Calculated properties

Boltzmann equation in r2SCAN gives Al1 Cu2 In1 S4 (space group I-4) a share of the lattice thermal conductivity that is tunnelling between modes at 300 K by the Boltzmann equation in r2SCAN of 2.05 %, a ratio of the best direction's lattice thermal conductivity to the worst's at 300 K by the Boltzmann equation in r2SCAN of 1.09, a lattice thermal conductivity in its worst direction at 300 K by the Boltzmann equation in r2SCAN of 5.92 W/(m K), a mean width of the phonons, as a share of their frequency, in r2SCAN at 300 K of 3.6 % and a mean lattice thermal conductivity in r2SCAN at 300 K of 6.29 W/(m K).

r2SCAN gives Fe17 Re12 (space group I-43m) a calculated band gap of 0.00 eV.

r2SCAN with the coupling to phonons gives Al1 Ge1 Ti1 (space group I4_1/amd) a Sommerfeld coefficient γ in r2SCAN of 3.32 mJ/(mol K²).

r2SCAN predicts that a (001)-oriented Au1 Ir1 La2 surface (space group P2_1/m) has a work function of 2.25 eV.

r2SCAN gives a (102)-oriented Hg1 Mg1 O4 Zn2 surface (space group I-42m) a surface energy of 0.95 J/m².

PBEsol predicts that a (001)-oriented Si1 Ti3 surface (space group P4_2/n) has a surface energy of 2.20 J/m².

time-dependent LDA predicts that Li3RuO4 (space group P2/c) has a main peak of electron energy loss by TDDFT of 22.8 eV.

r2SCAN predicts that a (101)-oriented Ba1 In6 Ir1 surface (space group P4/mmm) has a work function of 3.05 eV.

AMSET without the carriers' screening of phonons (r2SCAN's bands fitted to HSE06's, with spin-orbit coupling) predicts that KAuSe2 (space group P4/mbm) has a mobility of holes at 600 K by AMSET of 5 cm²/(V s), a peak power factor with holes at 600 K by AMSET of 7.7 μW/(cm K²), a Seebeck coefficient with 10¹⁹ holes per cm³ at 600 K by AMSET of 490 μV/K, a peak figure of merit with holes at 600 K for an assumed lattice of 0.35, a mobility of holes at 600 K by AMSET along the second-best axis of 6 cm²/(V s) and a rate at which polar phonons scatter holes in the pure crystal at 600 K of 225.1 per ps.

G₀W₀@PBEsol predicts that Ir3 Ti5 (space group P4/mmm) (start: PBEsol) has a lifetime of electrons at 2 eV by G0W0 from PBEsol of 3.8 fs, an inelastic mean free path of electrons at 2 eV by G0W0 from PBEsol of 1.1 nm, a lifetime of holes at 2 eV by G0W0 from PBEsol of 6.8 fs, an inelastic mean free path of holes at 2 eV by G0W0 from PBEsol of 2.7 nm and an inelastic mean free path of electrons at 5 eV by G0W0 from PBEsol of 0.7 nm.

a photodiode's simulation (drift-diffusion, with HSE06's gap and AMSET on r2SCAN's bands) gives Na2GeS3 (space group P-1) (remark: for evenly absorbed light, since the calculation absorbs none) a photodiode bandwidth of 0.11 GHz and a saturation current density of 31.1 A/cm².

r2SCAN predicts that a (101)-oriented Ba3 O8 Ta2 surface (space group I4_1/a) has an ionization potential of 5.15 eV.